First-principles data

At the r²SCAN+SOC level, Zn substituting for Ge (site 3 of 3) in La2Pt3AgGe4 (C222) (1 in 12) (remark: doubtful: it includes the strain energy of another functional's geometry) shows a substitutional energy of 0.63 eV.
According to PBEsol, Ag-site Cd (Cd$_\text{Ag}$) in cubic Ag-Sn compound Ag$_3$Sn (Pm$\bar{3}$m) (1-in-24 replacement) has a substitutional energy of 0.03 eV.
At the PBEsol level, Cu-site Bi (Bi$_\text{Cu}$) in monoclinic H$_2$CuSe$_2$O$_6$ (P2$_1$/c) (1-in-4 replacement) (remark: not the ground state) shows a substitutional energy of -0.78 eV.
At the PBEsol level, Cl substituting for Se in Au3VSe4 (P-43m) (1 in 16) shows a substitutional energy of 0.22 eV.
According to TM, Rh-site Pt (Pt$_\text{Rh}$) in tetragonal yttrium rhodium germanide YRh$_4$Ge$_2$ (P4$_2$/mnm) (1-in-16 replacement) (remark: doubtful: it includes the strain energy of another functional's geometry) has a substitutional energy of -0.15 eV.
According to PBEsol, Sr-site Y (Y$_\text{Sr}$) (6-fold site) in monoclinic strontium gallium arsenide Sr$_3$Ga$_2$As$_4$ (C2/c) (1-in-12 replacement) has a substitutional energy of 0.27 eV.
At the LDA level, Ge-site Sc (Sc$_\text{Ge}$) in tetragonal germanium(IV) sulfide (P4$_2$/nmc) (1-in-8 replacement) (remark: doubtful: it includes the strain energy of another functional's geometry) shows a substitutional energy of -2.34 eV.
At the PET-OMAD-S (machine-learned potential) level, Nb-site Zr (Zr$_\text{Nb}$) (site 3 of 4) in monoclinic niobium iridium palladium silicide Nb$_4$IrPd$_3$Si$_4$ (Pm) (1-in-8 replacement) shows a substitutional energy of -0.90 eV.
According to vdW-DF2, Zn-site Co (Co$_\text{Zn}$) (6-fold site) in tetragonal zinc orthotitanate (1-in-8 replacement) (remark: doubtful: it includes the strain energy of another functional's geometry) has a substitutional energy of 1.18 eV.
According to PBEsol, Ga-site Te (Te$_\text{Ga}$) in gallium(III) arsenide (1-in-27 replacement) (remark: doubtful) has a substitutional energy of 2.93 eV.
According to r²SCAN+D4, Te-site Sb (Sb$_\text{Te}$) (site 4 of 4) in triclinic ordered Hg$_{0.25}$Zn$_{0.75}$Te (P1) (1-in-16 replacement) has a substitutional energy of 1.41 eV.
At the PBEsol level, C-site Si (Si$_\text{C}$) in Zr$_3$AlC$_2$ MAX phase (1-in-16 replacement) shows a substitutional energy of 2.60 eV.
According to PBEsol, Ag-site Hg (Hg$_\text{Ag}$) in trigonal silver aluminium sulfide (P3m1) (1-in-9 replacement) has a substitutional energy of 0.81 eV.
At the SevenNet-0 (machine-learned potential) level, Fe-site Al (Al$_\text{Fe}$) in awaruite (Ni$_3$Fe) (1-in-8 replacement) shows a substitutional energy of -1.31 eV.
According to r²SCAN, Mn substituting for Ir in SrRu2IrGa4 (R-3m) (1 in 4) (remark: doubtful) has a substitutional energy of 0.26 eV.
According to LAK, Sb-site Bi (Bi$_\text{Sb}$) in tetragonal platinum tin antimonide Pt$_5$SnSb (P4/mmm) (1-in-4 replacement) (remark: doubtful: it includes the strain energy of another functional's geometry) has a substitutional energy of 1.41 eV.